Computed values

DD-r²SCANH run on Ba3Pb5O8 (barium lead oxide) [I4mm, tetragonal] finished: computed Eg = 2.72 eV